Within DFT (LDA), a sheet of MgSnAt4 (space group C2/m) (1 layer) is found to have an IP of 5.5 eV.

The (100) surface of NaMg2AlS4 (space group I-42m) (15.0 Å film) was studied in BLYP, where its IP equals 5.7 eV.

Within hybrid DFT (HSE06), a (001)-oriented AgBO2 surface (space group C2/c, no. 15) (thickness t = 11.4 Å) is found to have an IP of 7.3 eV.

a (11-20)-oriented BeZn3S2Se2 surface (space group R3m, no. 160) (thickness t = 5.7 Å) was studied in DFT-PBEsol, where its IP equals 6.0 eV.

Within optB88-vdW, a (11-20)-oriented HgAs2 surface (space group P-3m1, no. 164) (thickness t = 9.2 Å) is found to have an IP of 4.8 eV.

A freestanding sheet of ordered WS1.5Se0.5 (space group Pc, no. 7) (2 ML) was studied in revTPSS (remark: doubtful), where its IP equals 4.9 eV.

a (100)-oriented SrRuPF surface (space group P4/nmm, no. 129) (thickness t = 4.0 Å) was studied in vdW-DF3-opt1, where its IP equals 4.2 eV.

Within vdW-DF3-opt1, a (100)-oriented LiZnPO4 surface (space group I-4, no. 82) (thickness t = 7.1 Å) is found to have an IP of 7.8 eV.

Within DFT (LDA), a (010)-oriented Pb2FeBiO6 surface (space group C2/m, no. 12) (thickness t = 11.3 Å) (remark: not the ground state) is found to have an IP of 5.3 eV.

Within hybrid DFT (HSE06), a (001)-oriented Ge5Si surface (space group P2_1, no. 4) (H-passivated thin film, t = 11.8 Å) is found to have an IP of 5.2 eV.

Within PBEsol+D3, a (010)-oriented MgCu2SiSSe3 surface (space group Cm, no. 8) (thickness t = 11.9 Å) is found to have an IP of 5.4 eV.

Within hybrid DFT (HSE06), a (001)-oriented LiO2 surface (space group Pbca, no. 61) (thickness t = 11.0 Å) is found to have an IP of 6.1 eV.

The (100) surface of RbNa2AuO2 (space group Pnnm) (11.2 Å film) was studied in TASK, where its IP equals 2.7 eV.

Within HSE06+D3(BJ), a freestanding sheet of BaBi2O4 (space group C2/m, no. 12) (1 ML) is found to have an IP of 5.5 eV.

Within r2SCAN+D4, a (110)-oriented NaBi3O4Br2 surface (space group Amm2, no. 38) (thickness t = 3.9 Å) is found to have an IP of 5.9 eV.

a (010)-oriented LiCaGaN2 surface (space group P2_1/c, no. 14) (thickness t = 13.8 Å) was studied in DFT-PBEsol, where its IP equals 4.0 eV.

Within DFT-PBEsol, a (11-20)-oriented slab of KYbS2 (≈8 Å thick, K → Cs substitution at the outermost K sites) (remark: 4f levels left out) is found to have an IP of 4.2 eV.

Within DFT (r2SCAN), a (100)-oriented BeZn3Se4 surface (space group I-42m, no. 121) (thickness t = 5.5 Å) is found to have an IP of 6.0 eV.

a (11-20)-oriented Cd2In2O5 surface (space group R3m, no. 160) (thickness t = 5.3 Å) was studied in hybrid DFT (HSE06), where its IP equals 6.1 eV.

Within WC, a (100)-oriented ordered Mg0.4Cd0.4Hg0.2Te surface (space group Imm2, no. 44) (thickness t = 6.9 Å) is found to have an IP of 5.4 eV.

a (11-20)-oriented Ba2AuCuAs2 surface (space group P-6m2, no. 187) (thickness t = 8.8 Å) was studied in DFT (r2SCAN), where its IP equals 3.3 eV.

Within optB86b-vdW, a (001)-oriented YS2 surface (space group P2_1/c, no. 14) (thickness t = 7.7 Å) is found to have an IP of 6.4 eV.

a (110)-oriented ZnTiO3 surface (space group P-1, no. 2) (thickness t = 11.7 Å) was studied in optB86b-vdW, where its IP equals 6.3 eV.

Within HSEsol+SOC, a (001)-oriented CaMgGe surface (space group Pnma, no. 62) (thickness t = 12.4 Å) is found to have an IP of 2.7 eV.

Within HISS, a (11-20)-oriented ordered In0.5Ga0.5P0.75As0.25 surface (space group P3m1, no. 156) (thickness t = 4.0 Å) is found to have an IP of 6.3 eV.

The (100) surface of YTaO4 (space group Pmn21) (8.9 Å film) was studied in DFT (r2SCAN), where its IP equals 5.4 eV.

Within BEEF-vdW, the (100) surface of Cs2PdH4 (space group P42/mnm) (12.2 Å film) is found to have an IP of 4.3 eV.

a (010)-oriented Cd2HgTe3 surface (space group Imm2, no. 44) (thickness t = 6.9 Å) was studied in DFT (LDA), where its IP equals 5.2 eV.

Within HISS+SOC, the (110) surface of LiZrRhSn (space group F-43m) (9.0 Å film) is found to have an IP of 3.2 eV.

Within N12, a (11-20)-oriented LaRuSbO6 surface (space group P312, no. 149) (thickness t = 10.5 Å) is found to have an IP of 4.8 eV.

A freestanding sheet of ZrBrCl (space group R3m, no. 160) (2 ML) was studied in BEEF-vdW (remark: doubtful), where its IP equals 4.5 eV.

A freestanding sheet of ordered GeS0.25Se0.75 (space group P2_1/m, no. 11) (1 ML) was studied in hybrid DFT (HSE06), where its IP equals 5.0 eV.